Simulation summary

Zn2SeTe [P3m1] / DFT-PBEsol / Debye temperature from elastic wave velocities: 231.0 K